DFT results

We ran optB86b-vdW on an AbC AcB-stacked antiparallel heterobilayer of SnS2 on ZrS2 (atomic planes listed from the bottom, A/B/C for anions, layers strained to share one in-plane unit cell) (remark: not checked against measurements) and found that its dipole potential step (upper vacuum relative to lower vacuum) is 35.5 mV, its interlayer C-mode frequency (rigid-layer approximation) is 19.6 cm-1 and its interlayer breathing mode frequency in the rigid-layer approximation is 37.1 cm-1.
When W_4/m-HfO2(-111) (clean surface) (prior to any reaction with the substrate) is calculated with rev-vdW-DF2 (remark: the same calculation in r2SCAN+rVV10 missed its lab check), the energy of the heaped or upright form less the flat-lying form is 0.32 eV.
We ran rev-vdW-DF2 on CF3CHO adsorbed on the Ir (211) facet and found that its minimum bond length from adsorbed-species oxygen to surface iridium is 1.96 Å, its minimum bond length from adsorbed-species carbon to surface iridium is 2.10 Å, its O–C bond length in the adsorbate is 1.39 Å, its C–H bond length in the adsorbate is 1.11 Å, its C-C bond length of the adsorbed species is 1.53 Å and its maximum C-F bond length within the adsorbate is 1.36 Å.
When an O atom (bonded to 1 In, 1 Ga and 2 Zn; to 1 In, 1 Ga and 1 Zn without the defect; 3.08 Å from the defect) at an O vacancy holding two H (charge 0; as two H on metals; the missing O was bonded to 1 Ga and 2 Zn; nearest metals Zn at 1.5 Å, Zn at 2.7 Å, Zn at 2.8 Å, Zn at 3.5 Å and Ga at 3.5 Å) in amorphous InGaZnO4 is calculated with r2SCAN (remark: not checked against measurements; a learned potential made the glass; the structure isn't a minimum in HSE06; includes a lasting rearrangement of the glass; with the core hole its sign may differ), the initial-state O 1s core-level shift (CLS) from the mean O binding energy in the defect-free film is -0.21 eV and the O 1s binding energy shift in the initial-state approximation, relative to the same atom without the defect is 0.58 eV.
We ran PBEsol on HSE06 geometries on the V_N–V_B center in cubic boron nitride (charge +1, spin 1/2, about Cs symmetry, nucleus: B with 4 N at 1.52 to 1.58 Å, 1.52 Å from the atom with the most spin, mean of 2 alike) and found that its isotropic ¹¹B hyperfine coupling constant is -11.5 MHz, its dipolar hyperfine coupling T of ¹¹B (A∥ = a_iso + 2T) is 2.33 MHz, its ¹¹B quadrupolar coupling constant CQ is -0.69 MHz and its spin density integrated over the atom's Voronoi cell is 0.001 electrons.
When a rearranged form of amorphous SiO2 with F, after replacing 2.1 O per nm² by 2 F each (1.45 nm² cell) is calculated with rev-vdW-DF2//r2SCAN+rVV10 (remark: one patch of a glass that a learned potential made), the E_vac(modified) − E_vac(unmodified), each relative to the potential deep in the slab is 0.05 eV.
We ran ωB97M-V/SMD//B3LYP-D4 on the third transition state in the aqueous cleavage of the Si-O bond of SiF2-O in the ring SiF2O(SiH2O)2 (a cluster model of strained SiO2) by water (helped by H3PO4) (3 further explicit waters, etchant at 1 mol/L, associative path; at this point: Si-O breaks and H transfer) and found that its Si–O(leaving group) Wiberg bond index is 0.42, its partial charge on the central Si from IAO population analysis is 1.97 e and its IAO charge on the leaving O is -0.93 e.
When the reaction Ti(CH3COO)4* + 4 H* (on O) → Ti vacancy holding 4 H + Ti(CH3COO)4(g) at a top Ti atom (originally bonded to 5 O) on (110) face of rutile TiO2 without adsorbates (1.15 nm² surface cell) is calculated with r2SCAN+rVV10 (remark: not checked against measurements; a state may be metastable; crowded by its periodic images; sensitive to the slab's thickness), the energy cost of releasing the etch product from the surface into the gas phase is 3.21 eV.
We ran transition-state theory on RPBE//r2SCAN+rVV10 on the reaction NH3(g) → NH2* + H* (dissociative adsorption; NH2 goes to the Si atom and H to the Ge atom) at the two atoms of one dimer (bare Si and bare Ge) on clean Si(001) 2×1 (2.36 nm² surface cell) (remark: r2SCAN+rVV10 missed its lab check on barriers) and found that its log10 of the number of barrier crossings per second per free site from the gas at 1 Torr, 400 °C is 1.3, its log10 of the number of barrier crossings per second per free site from the gas at 1 Torr, 600 °C is 1.5, its log10 of the number of barrier crossings per second per free site from the gas at 1 Torr, 800 °C is 1.7, its log10 of the number of barrier crossings per second per free site from the gas at 1 Torr, 1000 °C is 1.9, its base-10 logarithm of the rate constant (s⁻¹) at 400 °C, with the adsorbed state as the initial state is 4.7 and its base-10 logarithm of the rate constant (s⁻¹) at 600 °C, with the adsorbed state as the initial state is 6.5.
When the etch step Br2(g) → Br (on 1 Ga) + Br (on 1 N) (Br2 breaking its Br-Br bond) on (10-10) face of GaN with no preadsorbed species (0.99 nm² surface cell) is calculated with r2SCAN+rVV10, the TS bond distance of the Br–Br bond cleaved in the reaction is 2.53 Å.
When gaseous Ag(Me-amd) (name: (N,N'-dimethylacetamidinato)silver) is calculated with ωB97M-V without VV10//ωB97X-D3(BJ) (remark: not checked against measurements), the static isotropic electronic polarizability α_iso is 14.2 Å³.
We ran HSE06-D3//r2SCAN+rVV10 on GaEt3 adsorbed on 4H-SiC(0001), with one OH on each top Si atom (undissociated, 1.02 molecules/nm²) (remark: not checked against measurements; an idealized termination) and found that its energy of adsorption, negative when adsorption is favorable is -0.76 eV.
When gaseous GeF4⁻ (doublet, anion of: germanium tetrafluoride) is calculated with ωB97X-D3(BJ), the energy of zero-point vibrations is 0.209 eV, the harmonic wavenumber of the lowest-frequency vibration is 145 cm-1 and the highest harmonic vibrational frequency is 637 cm-1.
We ran B2GP-PLYP-D3(BJ)//ωB97X-D3(BJ) on the gas-phase dissociative ionization e⁻ + SnF4(NHMe2) → SnF4 + HNMe2⁺ + 2 e⁻ (remark: not checked against measurements) and found that its 0 K thermochemical limit for the reaction is 9.66 eV.
When one CO2 molecule in a-Si4O5N2 (at the bottleneck of one simulation cell, within a ring of 6 Si, 1 N and 5 O, centered 1.97 Å from the nearest atom of the unperturbed glass, shortest contact C···O 2.43 Å) is calculated with PBE0-D3(BJ) on r2SCAN+rVV10 geometries (remark: not checked against measurements; a learned potential made the glass; for the intact gas, which may also react with the glass), the permeation barrier (highest point on the lowest-barrier path through the glass, relative to the free gas) is 1.58 eV and the diffusion barrier (highest point on the lowest-barrier path through the glass, relative to the lowest-energy site) is 2.03 eV.
We ran RPBE on MeOH adsorbed on bare Ni(111) (coverage 1.20 per nm², intact) (remark: the same calculation in r2SCAN+rVV10 missed its lab check) and found that its energy of adsorption, negative when adsorption is favorable is -0.07 eV.
We ran transition-state theory with Eckart tunneling on ωB97M-V//ωB97X-D3(BJ) on the gas-phase reaction Hf(CH3O)3Cp + SiH3OH → Hf(OSiH3)(CH3O)3 + CpH (second reactant: a molecular model of a lone silanol, in its smallest model; surface modeled: silica) (remark: not checked against measurements) and found that its log10(k∞/cm³ molecule⁻¹ s⁻¹) at 100 °C is -21.4, its log10(k∞/cm³ molecule⁻¹ s⁻¹) at 200 °C is -20.2, its log10(k∞/cm³ molecule⁻¹ s⁻¹) at 300 °C is -19.4 and its log10(k∞/cm³ molecule⁻¹ s⁻¹) at 400 °C is -18.7.
We ran LAK on r2SCAN geometries on an O atom (bonded to 2 In and 1 Ga; 3.21 Å from the defect) at interstitial H (charge -1; as H on metal; nearest metals In at 1.7 Å, In at 3.1 Å, In at 3.2 Å, Ga at 3.4 Å and Ga at 3.5 Å) in amorphous In-Ga-Zn-O (In:Ga:Zn = 2:2:1) (remark: such values missed their lab check; a learned potential made the glass; usually not the lowest form at this charge; includes a lasting rearrangement of the glass) and found that its NQCC C_Q for ¹⁷O is 4.64 MHz.
We ran PBE0-D3(BJ) on gaseous GaMe2(SMe) and found that its distance from the central Ga to the ligand C atom is 1.952 Å, its distance from the central Ga to the ligand S atom is 2.198 Å, its IAO atomic charge at the Ga centre is 0.78 e and its central-atom Ga charge from Bader charge analysis is 1.28 e.
When the reaction triazole → C2H2N3* + H* (by N-H scission, on the surface's metal atoms; triazole = 1,2,4-triazole) on bare TiN(100) (1.16 nm² cell) is calculated with RPBE//r2SCAN+rVV10 (remark: not checked against measurements), the ΔE, separated reactants → adsorbed products is -0.66 eV.
We ran PBEsol on a 2-atom Rh nanocluster on β-Si3N4(10-10) whose surface holds 4.5 NH2 and 4.5 NH per nm² (lowest-energy isomer identified, without surface reaction) (remark: the same calculation in r2SCAN+rVV10 missed its lab check; may include a change of the surface itself; an atom lies within the surface) and found that its energy per atom relative to the bulk metal is 3.34 eV and its cohesive energy per atom of the adsorbed cluster, including its bonding to the surface, vs. free atoms (positive = bound) is 3.34 eV.
When a freestanding Hf0.5Zr0.5O2 membrane with (101) faces and 8 cation layers, derived from the polar oIII polymorph (Pca2_1) (P ∥ c, alternating Hf/Zr planes, 5 H2O(ads)/37 Å² on each face) is calculated with r2SCAN+rVV10 (remark: not checked against measurements; some molecules are loosely bound and turn easily; sensitive to the arrangement of H; the k-mesh can miss a band edge), the IP of the P+ surface is 3.90 eV, the ionization energy of the negative polar surface is 7.63 eV, the EA (positive polar face) is 0.76 eV, the electron affinity of the negative polar surface is 4.49 eV and the calculated band gap (counting any surface states) is 3.14 eV.
When the removal of one surface atom as SiCl3(g) on Si(111) bearing one Cl per top Si atom, following adsorption of 3.5 Cl per nm² (1.15 nm² surface cell) is calculated with HSE06//r2SCAN+rVV10 (remark: not checked against measurements; a rebuilt layer, which a real surface needn't reach; an upper bound; its electronic state is in doubt), the lowest removal energy found among the sites, with any ligands supplied by the surface is 1.78 eV.
When gaseous C(OH)2 (name: dihydroxocarbon) is calculated with ωB97M-V//ωB97X-D3(BJ), the lowest-energy spin multiplicity is 1.
When gaseous GaMe(OH2)⁻ (doublet, in loosely held pieces, anion of: aqua(methyl)gallium) is calculated with ωB97X-D3(BJ) (remark: more diffuse functions might bind the anion more; the ion is at best metastable), the r(Ga-C) is 2.081 Å and the r(Ga-O) is 3.463 Å.
We ran transition-state theory on HSE06-D3(BJ)//r2SCAN+rVV10 on tricarbonyl(2,3-dimethylbutadiene)ruthenium adsorbed on AlN(0001) with θ(NH2) = 0.75 and θ(NH3) = 0.25 per top-layer Al atom (1.00 nm² supercell) (remark: not checked against measurements; the polar slab has an unscreened field) and found that its Arrhenius activation energy for molecular desorption (250 °C) is 0.57 eV, its decadic logarithm of the molecular desorption rate constant in s⁻¹ at 150 °C is 11.1 and its decadic logarithm of the molecular desorption rate constant in s⁻¹ at 250 °C is 12.4.
When AlMgSi [Pnma, No. 62] is calculated with RPBE + Boltzmann transport (remark: the same calculation in r2SCAN missed its lab check), the ρph along the a axis at 673 K is 76.7 μΩ·cm, the b-axis phonon-limited resistivity at 673 K is 20.9 μΩ·cm, the electrical resistivity due to phonon scattering at 673 K, current along c is 27.1 μΩ·cm and the direction-averaged phonon-limited resistivity at 673 K is 30.7 μΩ·cm.
When the gas-phase dissociation Ti(NEt2)2 → Ti(NEt2) + NEt2 is calculated with r2SCAN-D4//ωB97X-D3(BJ) (remark: not checked against measurements; a ground state's spin is unsure), the bond dissociation energy (BDE) at 0 K is 3.42 eV.
We ran optB88-vdW//rev-vdW-DF2 on the reaction Rh(acac)(CO)2* → Rh(acac)(CO)* + CO* on Rh(111) (acac: acetylacetonate) (remark: this method puts whole depositions too far uphill) and found that its ΔE of reaction with adsorbates at infinite separation is -0.08 eV.
We ran PBEsol ΔSCF on r2SCAN+rVV10 geometries on a C atom (in C5H5; bonded to H and 2 C) of reacted MgCp2 (split into C5H5Mg (on Cu) and C5H5 (on Cu)) on uncovered (111) face of copper (adsorbed at a surface density of 1.14 × 10¹⁴ per cm²) (remark: its lab check passed, but had no case like this; other products may be lower) and found that its C 1s binding energy (referenced to the Fermi level, calibrated to one measured line) is 284.28 eV.
When the step in which surface-bound Al(CH3CH(CH2)CH3)3 and RhF6 react to leave Al(CH3CH(CH2)CH3)3F and RhF5 bound to the (110) face of RhAl terminated by aluminum and rhodium is calculated with harmonic transition-state theory on RPBE//rev-vdW-DF2 (remark: no saddle, as the path falls straight to the products; further bonds break past the saddle), the log10 kb (s⁻¹ per site, unit coverages) at 300 °C is -21.4.
When a Si dangling bond backed by two C and one N near the nitrided SiO2/4H-SiC(11-20) interface (0.6 Å into the 4H-SiC from interface 2, total charge 0, reaction: Si• + NH3 → Si-NH2 + H) is calculated with r2SCAN (remark: one path at one site in one model; the bonds that change differ from those named; only H's modes are counted; not checked against measurements), the zero-point energy of the transition state minus that of the reactant state, with hydrogen is -0.203 eV, the ΔE_ZPE‡ (forward, D) is -0.143 eV, the ZPE correction to the reverse activation energy (H) is 0.091 eV, the zero-point energy correction to the reverse barrier for deuterium is 0.065 eV, the ZPE correction to ΔE_rxn with ordinary hydrogen (protium) is -0.294 eV and the change in reaction energy due to zero-point energy, deuterated is -0.208 eV.